First-principles data

Calculations on La3MgAlSe7 in P63 with DFT (r2SCAN) yield a crystallographic density D_x of 5.37 g/cm3, an E_compound − E_competing phases of -18 meV per atom and a cohesive energy E_c of 4.86 eV/atom.

With DFT (PBEsol), we obtain for Y2PdIn in Fm-3m a crystallographic density D_x of 7.10 g/cm3 and a total DOS at the Fermi energy of 0.80 per eV per atom.

Calculations on LiSb in P4/mmm with r2SCAN+rVV10 yield a crystallographic density D_x of 5.01 g/cm3, a cohesive energy E_c of 2.66 eV/atom and a total DOS at the Fermi energy of 0.281 per eV per atom.

With r2SCAN+rVV10, we obtain for V2O5 in Pmna a crystallographic density D_x of 3.55 g/cm3, an E_compound − E_competing phases of 39 meV per atom and a cohesive energy E_c of 5.91 eV/atom. Experimentally, V2O5 (orthorhombic, Pmmn) has a cohesive energy of 5.629 eV per atom (atomization energy at 0 K). Experimentally, V2O5 (rhombic, Pmmn) has a density of 3.357 g/cm³ (291 K).